formula, system, theory, remark, "H(298 K) − ΣH(free reactants, 298 K) [kJ/mol]"
product complex of the gas-phase reaction Hf(CH3O)(MeCp)2(CH3) + SiH3OH → Hf(OSiH3)(MeCp)2(CH3) + CH3OH, "singlet; second reactant: a molecular model of a lone silanol, in its smallest model; surface modeled: silica", r2SCAN-D4//ωB97X-D3(BJ), not checked against measurements, -52.6
an intermediate of the gas-phase ligand exchange Rh(cod)Cp + AlH3 → RhH(cod) + AlH2Cp, "singlet, with both the old and the new bonds; cod: 1,5-cyclooctadiene", r2SCAN-D4//ωB97X-D3(BJ), not checked against measurements, -69.5
product complex of the gas-phase reaction CoCp2 + Si(NH2)4 → Co(NHSi(NH2)3)Cp + CpH, doublet; second reactant: a molecular model of an amino group; surface modeled: silicon nitride, r2SCAN-D4//ωB97X-D3(BJ), not checked against measurements, 66.5
pre-reaction adduct for gas-phase formation of W(NH2)Cl4 and SiCl(NH2)3 from WCl5 and Si(NH2)4, doublet; second reactant: a molecular model of an amino group; surface modeled: silicon nitride, PW6B95-D3(BJ)//ωB97X-D3(BJ), not checked against measurements; strong spin-orbit coupling is left out, -126.1
the reactant complex of the gas-phase ligand exchange RuF5 + BH3 → RuHF4 + BH2F, quartet, ωB97M-V//ωB97X-D3(BJ), not checked against measurements, -83.9
product complex of the gas-phase ligand exchange Ti(N(CH3)2)3Cp + BH3 → TiH(N(CH3)2)2Cp + BH2N(CH3)2, multiplicity: singlet, PW6B95-D3(BJ)//ωB97X-D3(BJ), not checked against measurements, -171.1
intermediate of the gas-phase silylation Ru(MeCp)2 + SiH4 → Ru(MeCp)(SiH3) + MeCpH, "singlet, whose only reacting bonds are the old Ru-C and the new Ru-Si; MeCpH: 1-methylcyclopentadiene", ωB97M-V//ωB97X-D3(BJ), not checked against measurements, 110.9
the reactant complex of the gas-phase reaction Hf(N(CH3)2)3Cp + SiH3NHSiH3 → Hf(N(SiH3)2)(N(CH3)2)3 + CpH, singlet; second reactant: a molecular model of an imide bridge; surface modeled: silicon nitride, ωB97M-V//ωB97X-D3(BJ), not checked against measurements, -34.2